Computed values

TiWN in P3m1 by GGA-PBEsol => volume per atom 11.9 Å³ per atom